DFT results

Calculations on NaBaSrO6I [F-43m] with PBEsol yield a conduction-band effective mass of 0.48 mₑ. Calculations on Ni2CuAl [P4/mmm] with WC yield a D(E) averaged from about 0.2 eV below to about 0.2 eV above E_F of 0.265 states/eV per atom and a mean carrier speed at the Fermi energy of 4.275 10⁵ m/s.